Calculated properties

Mg3ZnCd (Imm2) by PET-OMat-S (machine-learned potential) -> frequency of the lowest Γ-point optical mode (negative values denote imaginary frequencies) 36.31 cm^-1
chalcopyrite CuGaTe2 (I-42d), -3% uniaxial strain along [110] by DFT-r2SCAN -> frequency of the lowest Γ-point optical mode (negative values denote imaginary frequencies) 58.90 cm^-1
Au2Cu2SnSb (I4mm) by DFT-PBEsol -> frequency of the lowest Γ-point optical mode (negative values denote imaginary frequencies) 26.63 cm^-1
Sc2Co (I4/mcm), on the lattice of Nb2Co by DFT-r2SCAN -> frequency of the lowest Γ-point optical mode (negative values denote imaginary frequencies) 44.10 cm^-1
BaAg2SiSe4 (I-42m) by PET-OMAD-S (machine-learned potential) -> frequency of the lowest Γ-point optical mode (negative values denote imaginary frequencies) -47.91 cm^-1
chalcopyrite copper thiogallate (I-42d), +1.5% biaxial strain in the (001) plane by PET-MAD-S 1.6 (machine-learned potential) -> frequency of the lowest Γ-point optical mode (negative values denote imaginary frequencies) 73.64 cm^-1
K2GeSeTe (P21/m) by DFT-r2SCAN -> frequency of the lowest Γ-point optical mode (negative values denote imaginary frequencies) 19.65 cm^-1, orientationally averaged electronic relative permittivity εr,∞ 5.642, polarization-averaged long-wavelength refractive index 2.375
Ga4InAs5 (I-4m2) by DFT-PBEsol -> frequency of the lowest Γ-point optical mode (negative values denote imaginary frequencies) 47.77 cm^-1